Compound; Space group; Method; Remark; Result
Cd₂ZnSe₃; P3m1, No. 156; DFT-PBEsol; -; "lattice parameter along the a axis 4.186 angstrom; unit-cell edge length c 20.75 angstrom; crystallographic density Dx 5.558 g/cc; ⟨dNN⟩ 2.539 angstrom; minimum first-shell distance around Zn 2.444 angstrom; d_max from Zn to its first coordination shell 2.519 angstrom"
Ce2ZrSe6; P-3m1; SevenNet-0 (machine-learned potential); "doubtful: it relaxed to a cell whose proportions differ from the given one's by over 8%; without LO-TO splitting"; maximum zone-center phonon frequency (no LO-TO splitting) 158 cm^-1